First-principles data

Ru (0001), bare, reaction [C2H5S]* + Ru(tmm)(CO)3 → [C2H5S]Ru(tmm)(CO)2* + CO (Ru(tmm)(CO)3 = tricarbonyl(trimethylenemethane)ruthenium) at a full inhibitor layer of ethanethiol (bound by EtSH → C2H5S* + ½ H2; 6.3 per nm²), less one molecule per cell,, slab cell with a surface area of 1.57 nm²
functional: rev-vdW-DF2//r2SCAN+rVV10
remark: not checked against measurements; other bonds change too; the top may be a constrained point on the way into the layer
transition-state energy (relative to the separated reactants): 2.60 eV

Cp adsorbed on Ir(111) precovered with 5.8 O per nm², lateral cell area: 1.03 nm²
functional: rev-vdW-DF2
shortest bond from adsorbate C to surface Ir: 2.15 Å
longest C-C bond length within the adsorbate: 1.49 Å

GaInO₄Zn in P2/m, missing indium atom (VIn), cation-ordered model, 6-fold O-coordinated In site, mean neighbour distance 2.19 Å, spin moment 1 μB at charge -2 and 0 μB at charge -3
functional: HISS + one-dimensional multiphonon theory with HSE06 coupling
remark: such values missed their lab check badly, and real capture can be far faster
direct multiphonon capture cross-section at 300 K (electron capture at charge -2): 1.6e-19 cm²

perovskite SrTiO3, (001) film clamped to the lattice of SrVO3, space group I4cm, pseudocubic axes a ≤ b
functional: r2SCAN+rVV10
remark: not checked against measurements
lattice constant a: 3.818 Å
lattice constant b: 3.818 Å
lattice constant c: 3.986 Å
volume per formula unit: 58.11 Å³
mean bond angle at the anions that join octahedra: 169.9 degrees

calcium-doped wurtzite Zn₀.₆₇Mg₀.₃₃O (4.17% of cation sites), no applied stress, one SQS realization with cell contents Zn₃₀Mg₁₆Ca₂O₄₈
functional: r2SCAN+rVV10
remark: not checked against measurements
longitudinal sound speed along c at open circuit: 6.72 km/s

O_i defect in amorphous In-Ga oxide, cation ratio In:Ga = 1:2, where, in charge state 0, a peroxide bond joins an O lying 2.00 Å from Ga and 2.27 Å from In to an O lying 1.91 and 2.02 Å from two Ga atoms
functional: HSE06 (relaxed in HSE06)
remark: a learned potential made the glass; not checked against measurements, and a related check on crystals missed; one site in one model
effective correlation energy U: -0.12 eV

surface reaction CHCHCHCHCHCO(ads) + O(ads) → CCHCHCHCHCO(ads) + OH(ads) on Rh(111)
functional: harmonic transition-state theory on r2SCAN+rVV10//rev-vdW-DF2
remark: the same calculation in rev-vdW-DF2 missed its lab check on barriers; the slab's lower magnetic state isn't used
log10 of the forward rate constant in s⁻¹ (200 °C, per site at unit coverages): -0.8
log10 of the forward rate constant in s⁻¹ (300 °C, per site at unit coverages): 1.7
log10 of the forward rate constant in s⁻¹ (400 °C, per site at unit coverages): 3.4
log10 of the backward rate constant in s⁻¹ (300 °C, per site at unit coverages): 1.2

gas-phase reaction Hf(N(CH3)2)3Cp + cyclo[NHSiH2NHSiH2] → Hf(cyclo[NSiH2NHSiH2])(N(CH3)2)3 + CpH, second reactant: a molecular model of a silazane ring of two Si; surface modeled: silicon nitride
functional: transition-state theory with Eckart tunneling on PW6B95-D3(BJ)//ωB97X-D3(BJ)
remark: not checked against measurements; a structure keeps a stray imaginary mode
log10 of the rate constant in cm³ molecule⁻¹ s⁻¹ (100 °C, high-pressure limit): -29.5
log10 of the rate constant in cm³ molecule⁻¹ s⁻¹ (200 °C, high-pressure limit): -26.7
log10 of the rate constant in cm³ molecule⁻¹ s⁻¹ (300 °C, high-pressure limit): -24.9
log10 of the rate constant in cm³ molecule⁻¹ s⁻¹ (400 °C, high-pressure limit): -23.5

hexafluoroacetylacetone (enol) adsorbed on bare Cu(111), non-dissociative adsorption, θ = 1.14 nm⁻²
functional: r2SCAN+rVV10
remark: this method missed its lab check
adsorption energy (negative if bound): -0.81 eV

Mo(NH₂)(PF₃)₃ adsorbed on the Mo/N-terminated (001) surface of β-Mo₂N
functional: rev-vdW-DF2
net Bader charge on the adsorbate: -1.20 e
work function change on adsorption (one adsorbate per 1.62 nm²): 0.87 eV
highest harmonic wavenumber of the adsorbate: 3443 cm-1

ferroelectric orthorhombic HfO₂, complex of nitrogen on the oxygen site and a hydrogen interstitial defect (N_O–Hᵢ), charge 0, at a 3-fold site of O, C1 symmetry, atom: the defect's N, with 1 H, 3 Hf and 1 O as neighbours
functional: r2SCAN meta-GGA
single-atom (Einstein) wavenumber (stiffest axis, with all other atoms held): 929 cm-1
single-atom (Einstein) wavenumber (middle axis, with all other atoms held): 704 cm-1
single-atom (Einstein) wavenumber (softest axis, with all other atoms held): 521 cm-1

GaN, cadmium on the gallium site (CdGa), total magnetic moment 1 μB for q = 0 and 0 μB for q = -1
functional: r2SCAN meta-GGA
remark: such barriers missed their lab check, and real ones can be far lower
Marcus capture barrier (hole capture at charge -1): 0.00 eV

monoclinic O₂Zr in P2₁/c, nitrogen interstitial defect (Nᵢ), charge -2, spin 1/2, about C1 symmetry, nucleus: N with 3 Zr at 2.12 to 2.18 Å and 2 O at 2.20 to 2.42 Å, part of the defect and with the most spin
functional: HSE06 hybrid DFT
remark: this charge is never the stable one
net p spin on the atom (in its PAW sphere): 0.492 electrons

Mo (110), bare, reaction [C5H4N]* + Ru(tmm)(CO)3 → [C5H4N]Ru(tmm)(CO)2* + CO (Ru(tmm)(CO)3 = tricarbonyl(trimethylenemethane)ruthenium) at a full inhibitor layer of pyridine (bound by pyridine → C5H4N* + ½ H2; 4.6 per nm²), 10 Pa gas pressure, 1.54 nm² cell
functional: transition-state theory on optB88-vdW//r2SCAN+rVV10
remark: not checked against measurements; from a constrained structure, not a true saddle; the final products' energy is unknown; with estimated vibrations
log10 of the net rate per site in s⁻¹, ignoring competing reactions (150 °C): -52.4
log10 of the net rate per site in s⁻¹, ignoring competing reactions (250 °C): -43.0
log10 of the net rate per site in s⁻¹, ignoring competing reactions (350 °C): -36.5

Ni substituting for one Si atom at a depth of 0.5 Å in Si-terminated tetragonal WSi₂(112)
functional: r2SCAN+rVV10 on rescaled rev-vdW-DF2 geometries
remark: the same calculation in rev-vdW-DF2 missed its lab check on pure metals
substitution energy (Ni taken from ferromagnetic solid Ni, Si returned to solid Si): 0.05 eV
segregation energy (from the like site 4.4 Å deep, negative if this site is favored): -1.51 eV

the reaction CH3CCH2* → CH3CCH* + H* on W(110)
functional: rev-vdW-DF2
remark: not checked against measurements
reaction energy (each species adsorbed separately): -1.36 eV

gas-phase reaction TaF5(SMe2) → TaF5 + Me2S
functional: a collision-limit estimate on PBE0-D3(BJ)
remark: not checked against measurements
log10 of an upper bound on the high-pressure rate constant in s⁻¹ (200 °C): 7.7
log10 of an upper bound on the high-pressure rate constant in s⁻¹ (300 °C): 9.5
log10 of an upper bound on the high-pressure rate constant in s⁻¹ (400 °C): 10.7

amorphous In-Ga-Zn oxide (In:Ga:Zn = 2:1:1), In atom (neighbours O at 2.11, 2.15, 2.16, 2.18, 2.23 and 2.33 Å; nearest metal In at 3.07 Å; 3.88 Å from the defect) at an O vacancy (charge +1; the missing O was bonded to 2 In and 2 Zn; nearest metals In at 2.1 Å, Zn at 2.2 Å, In at 2.3 Å, Zn at 2.5 Å and Zn at 3.5 Å)
functional: LAK on r2SCAN geometries
remark: not checked against measurements; a learned potential made the glass; it may ionize in a larger cell; the isotropic part lacks core polarization; this form is never the stable one in HSE06
isotropic ¹¹⁵In hyperfine coupling: 48.9 MHz
principal ¹¹⁵In hyperfine value (smallest in size): 48.6 MHz
principal ¹¹⁵In hyperfine value (middle in size): 48.9 MHz
principal ¹¹⁵In hyperfine value (largest in size): 49.2 MHz

an isolated pair of neutral P and Se atoms, lowest electronic state found, relative to the separate atoms
functional: scalar-relativistic LDA
remark: not checked against measurements
interaction energy (0.5 Å apart): 1023.8 eV
interaction energy (0.6 Å apart): 571.9 eV
interaction energy (0.7 Å apart): 331.1 eV
interaction energy (0.8 Å apart): 204.3 eV
interaction energy (0.9 Å apart): 132.1 eV
interaction energy (1 Å apart): 86.96 eV

O vacancy close to the Al₀.₂₅Ga₀.₇₅N(0001)/Al₂O₃ interface, 3.9 Å into amorphous Al₂O₃ from interface 2 (N face, (0001̄), of Al₀.₂₅Ga₀.₇₅N), site bonded to 4 Al
functional: r2SCAN meta-GGA
remark: one site in one model; a lower structure may be missing; the same calculation in HSE06 missed its lab check
effective correlation energy U (charge +1): -1.07 eV

the gas-phase reaction Si(OtBu)4 + H2O → Si(OH)(OtBu)3 + tBuOH
functional: ωB97M-V//PBE0-D3(BJ)
remark: not checked against measurements; the barrier from the reactants' complex may be much higher
activation enthalpy at 298 K (one step, from separated reactants): 125.3 kJ/mol
Gibbs energy of activation at 298 K and 1 bar (one step, from separated reactants): 173 kJ/mol
Gibbs energy of activation at 500 K and 1 bar (one step, from separated reactants): 204 kJ/mol
Gibbs energy of activation at 700 K and 1 bar (one step, from separated reactants): 235 kJ/mol

polar orthorhombic (Pca21) HfO₂ with Yb on 12.5% of the cation sites and compensating vacancies on 3.12% of the O sites, no applied stress, one SQS realization with cell contents Hf₂₈Yb₄O₆₂
functional: DFT-LDA
remark: not checked against measurements
mean optical permittivity: 5.00

AsIn in F4̄3m, γ-line for a rigid shift of 1/6[112̄] on the (111) plane, slip between the narrowly spaced planes (glide set), 10×10²⁰ conduction electrons per cubic centimetre
functional: LDA on r2SCAN geometries
remark: not checked against measurements
unstable stacking fault energy (relaxed only along the normal): 1086 mJ/m²
fault energy after the whole slip (relaxed only along the normal): 46.6 mJ/m²

gas-phase reaction PtMe2(cod) + H2O → PtMe(OH)(cod) + CH4, cod: 1,5-cyclooctadiene
functional: CCSD(T)//PBE0-D3(BJ)
remark: not checked against measurements; the barrier from the reactants' complex may be much higher
activation enthalpy at 298 K (one step, from separated reactants): 134.4 kJ/mol

low-cristobalite SiO₂(101) with surface fluorine at an areal density of 4.9 nm⁻², surface O atom (bonded to 2 Si; 1.4 Å below the surface's top heavy atom; one of 4 alike)
functional: r2SCAN+rVV10
bond length O-Si: 1.61 Å

Zn-Hf co-doped wurtzite GaN with 12.5% Zn and 12.5% Hf on the cation sites, no applied stress, one SQS realization with cell contents Ga₃₆Zn₆Hf₆N₄₈
functional: DFT-LDA
remark: the same calculation in r2SCAN+rVV10 missed its lab check
optical permittivity perpendicular to c: 6.19
optical permittivity along c: 6.48

amorphous Al₂O₃ with 7.2×10¹⁴ OH/cm², reaction Mo(CO)6 → Mo(CO)5* + CO at a full inhibitor layer of ethanol (bound by EtOH + OH* → C2H5O* + H2O; 5.4 per nm²), 10 Pa gas pressure, 1.11 nm² cell
functional: transition-state theory on rev-vdW-DF2//r2SCAN+rVV10
remark: not checked against measurements; a higher saddle may lie on the way; a surface atom is drawn up, over an unknown barrier; an unconfirmed saddle; one patch of a glass that a learned potential made; the slab has a lower form; with estimated vibrations
log10 of the net rate per site in s⁻¹, ignoring competing reactions (150 °C): -30.8
log10 of the net rate per site in s⁻¹, ignoring competing reactions (250 °C): -25.0
log10 of the net rate per site in s⁻¹, ignoring competing reactions (350 °C): -21.0

H-terminated Ge(001)-(2×1), reaction GeH4(g) + H* → GeH3* + H2(g) (exchange with a surface group; the molecule's Ge atom gives one of its own H atoms to the leaving group, and takes the surface's) at a surface Ge atom, lateral cell area of 2.56 nm²
functional: RPBE//r2SCAN+rVV10
remark: not checked against measurements; a lower path may exist
activation barrier (from the adsorbed state): 2.00 eV
transition-state energy (relative to the separated reactants): 2.18 eV
reverse barrier (from the adsorbed products): 2.29 eV
overall barrier (largest rise from any state to a later one, desorption included): 2.18 eV

amorphous silicon oxycarbide with 9% C and no H (modelled as Si42C10O64), one H2O molecule, at one cell's bottleneck, in a ring of 7 Si and 7 O atoms, centred 2.28 Å from the nearest atom of the undisturbed glass, closest contact H to O 1.88 Å
functional: r2SCAN+rVV10
remark: not checked against measurements; the glass is a bond-switching model; for the intact gas, which may also react with the glass
barrier to permeation (highest point of the easiest path through the glass, relative to the free gas): 0.08 eV
barrier to diffusion (highest point of the easiest path through the glass, relative to the lowest site): 1.00 eV
zero-point correction to the barrier to permeation: 0.11 eV

polar orthorhombic (Pca21) ZrO₂ with In on 6.25% of the cation sites and compensating vacancies on 1.56% of the O sites, (001) film, +2% epitaxial strain, one Zr₃₀In₂O₆₃ SQS supercell
functional: DFT-LDA
remark: not checked against measurements
mean static permittivity (at fixed strain): 26.2
static permittivity normal to the film (at fixed strain): 27.5
mean optical permittivity: 5.44
static permittivity along the long axis a (at fixed strain): 22.1
static permittivity along b (at fixed strain): 29.0
static permittivity along the polar axis c (at fixed strain): 27.5

surface reaction HN(CH₃)₂* → N(CH₃)₂* + H* on the Si-terminated PtSi(011) surface (axes b < a < c)
functional: RPBE//rev-vdW-DF2
activation barrier from the adsorbed reactant: 0.91 eV
energy of the transition state relative to the gas-phase reactant: 0.03 eV

superlattice of alternating (111) layers of perovskite SrTiO₃ and CaTiO₃, 2 and 2 cation planes in turn, stress-free, space group P1, pseudocubic axes a ≤ b ≤ c, single domain at 0 K and fixed strain
functional: GGA-PBEsol
remark: the same calculation in r2SCAN+rVV10 missed its lab check; a very soft mode makes the permittivity uncertain normal to the layers; functionals disagree over twofold along one direction; functionals disagree on whether it's polar; the cell is polar, so this may be a frozen ferroelectric's response; omits the quantum motion that keeps real SrTiO3 non-polar
lowest principal static permittivity: 407
middle principal static permittivity: 455
highest principal static permittivity: 1410